We ran PBEsol on monoclinic Pd1 Pt1 Se2 Te2 [Pm, monoclinic] (+2.4% strain applied along the [010] axis) and found that its volume is 22 Å³ per atom.
When SnGe2Si2 [R3m] (at 1 GPa) is calculated with GFN1-xTB (tight binding), the volume is 25 Å³ per atom.
We ran MACE-MPA-0 (machine-learned potential) on tetragonal Co1 Mn1 Pt6 [P4/mmm, tetragonal] and found that its volume is 15 Å³ per atom.
When orthorhombic Co1 Cu1 Ru2 [Pmmm, orthorhombic] is calculated with PBEsol (remark: doubtful), the volume is 12 Å³ per atom.
We ran PBEsol on tetragonal Co2 Fe1 [I4/mmm, tetragonal] and found that its volume is 11 Å³ per atom.
When rhombohedral Bi1 Ga1 Se2 Te1 [R3m, rhombohedral] is calculated with PET-MAD-S 1.6+D3(BJ) (machine-learned potential), the volume is 27 Å³ per atom.
When B3BiAsSb [P3m1] is calculated with PBE, the volume is 18 Å³ per atom.
We ran PET-OMat-S (machine-learned potential) on orthorhombic Al1 Co2 Pt1 [Pmmm, orthorhombic] and found that its volume is 13 Å³ per atom.